## first transition state in the aqueous cleavage of the Ga-O bond of Ga(OH)2(H2O)-OGa(OH)2(H2O) (a cluster model of Ga2O3) by oxalic acid, 3 further explicit waters, etchant at 1 mol/L, a path on which the metal first binds the new group; at this point: Ga-O forms
ωB97M-V/SMD//B3LYP-D4 results
WBI(Ga–O_leaving): 0.44
Wiberg bond order of the Ga–O bond being formed: 0.21